Calculated properties

Within PBEsol, the (10-10) surface of Ti2ZnN (P63/mmc) (12.9 Å film) is found to have a surface formation energy of 2.42 J m-2.
A (100)-oriented surface of Fe6Ga2Al (C2/m, monoclinic) (7.9 Å film) was studied in r²SCAN (remark: doubtful: the cells may differ in a second way, such as a distortion that only some of them made, so their differences needn't come from the stated change), where its surface formation energy equals 1.88 J m-2.
A (110)-oriented surface of BaPt2Sb2 (C2/m, monoclinic) (4.8 Å film) was studied in PBEsol, where its surface formation energy equals 0.63 J m-2.
A (110)-oriented surface of Zn3Al (P4/mmm, tetragonal) (5.9 Å film) was studied in mBEEF (remark: doubtful: it includes the strain energy of another functional's geometry), where its surface formation energy equals 1.02 J m-2.